Within DFT (PBEsol), SrNiSeO6 (P312) is found to have a calculated energy gap of 1.09 eV.

Within DFT (PBEsol), Li4BaP2 (No. 166) is found to have a calculated energy gap of 0.64 eV.

Ba2Ag (No. 164) was studied in HISS+SOC, where its calculated energy gap equals 0.00 eV.

ilmenite-type ZnTiO3 was studied in B3LYP, where its calculated energy gap equals 5.02 eV. In experiments on ZnTiO3 (R-3), the band gap is 3.1 eV.